Within r²SCAN with HSE06 band edges, a Zr-on-Pb substitution in tetragonal PTO (remark: such peaks were too low in GaN) is found to have an emission peak if radiative (hole capture at charge +1) of 2.14 eV.